When a Mg interstitial defect (Mg(i)) in zinc-blende boron phosphide (F-43m, #216) (charge +2, no free-carrier scattering, 1e20 defects/cm³) is calculated with PBEsol (partly with r²SCAN force constants) + T-matrix and Boltzmann transport (remark: the same calculation in r2SCAN missed its lab check on dopants that give free carriers; from a small supercell, whose images affect the defect strongly), the LTC at 300 K with the defect modelled as massless and altering only the interatomic force constants is 295 W/mK. We ran harmonic transition-state theory on r²SCAN+rVV10//rev-vdW-DF2 on the reaction TiCl4* + SiH3* → TiCl3* + SiH3Cl* on Si-terminated TiSi(210) (axes b < c < a) (remark: the same calculation in rev-vdW-DF2 missed its lab check on barriers) and found that its log10(k_f/s⁻¹) at 200 °C, per site at unit coverages is 3.6, its log10(k_f/s⁻¹) at 300 °C, per site at unit coverages is 5.3, its log10(k_f/s⁻¹) at 400 °C, per site at unit coverages is 6.4 and its log10 of the reverse rate constant in s⁻¹ at 300 °C, per site at unit coverages is 5.9. We ran ωB97M-V//ωB97X-D3(BJ) on gaseous ZrF3(AsH3) (name: (arsine)trifluorozirconium) (remark: not checked against measurements) and found that its adiabatic ionization potential is 6.23 eV. When the reaction cyclo[CH(CH3)CH2CH2CH2CH2]* → cyclo[C(CH3)CH2CH2CH2CH2]* + H* on Ru(0001) is calculated with optB88-vdW//rev-vdW-DF2 (remark: the same calculation in rev-vdW-DF2 missed its lab check), the activation energy (E_a) relative to the adsorbed reactant state is 0.92 eV and the E_TS − E(gas-phase reactant) is 0.07 eV. We ran r²SCAN on HSE06 geometries on F on O's site in hexagonal La2O3 (P-3m1) (charge 0, spin 1/2, on the O site with 6 La at a mean 2.73 Å, about C3v symmetry, nucleus: La with 7 O at 2.37 to 2.86 Å, with the most spin, mean of 3 alike) (remark: hardly checked against measurements for such a metal; this charge is never the stable one; the defect's images may have set the spin's place; the orbital term is left out, and may be large; the isotropic part lacks core polarization) and found that its ¹³⁹La Fermi contact hyperfine coupling is -0.10 MHz and its anisotropic ¹³⁹La hyperfine coupling constant b (A∥ = a + 2b) is 5.07 MHz. When the gas-phase reaction TeHEt → Te + C2H6 is calculated with CCSD(T)//PBE0-D3(BJ) (remark: not checked against measurements; spin-orbit coupling is treated only roughly), the heat of reaction at 298 K (ΔH, negative if exothermic) is 68.4 kJ mol⁻¹. We ran r²SCAN ΔSCF on r²SCAN+rVV10 geometries on a surface Al atom (bonded to 3 O, and to N of the adsorbate; 0.4 Å above the adsorbate-free surface's top heavy atom) beside intact adsorbed trisilylamine on pristine α-Al2O3(0001) (coverage 0.73 per nm²) (remark: its lab check passed, but had no case like this; at best metastable, as a reacted form is lower) and found that its Al 2p3/2 chemical shift referenced to the substrate's own Al 2p3/2 line is -0.01 eV, its Al 2p3/2 BE shift from the substrate line (initial-state part only) is -0.23 eV and its final-state relaxation term in BE(Al 2p3/2) − BE(substrate Al 2p3/2) is 0.22 eV. When a Ga atom (bonded to 4 O; 3.86 Å from the defect) at an O vacancy holding two H (charge +2; as one H on metal and a hydroxyl; the missing O was bonded to 1 In, 1 Ga and 1 Zn; nearest metals Ga at 2.1 Å, Zn at 2.5 Å, In at 2.7 Å, Zn at 3.3 Å and Ga at 3.5 Å) in In-Ga-Zn oxide (amorphous, 1:3:6 metal atomic ratio) is calculated with r²SCAN (remark: such values missed their lab check; a learned potential made the glass), the ⁷¹Ga quadrupole coupling C_Q (eQV_zz/h) is -18.4 MHz and the quadrupole asymmetry parameter η is 0.46.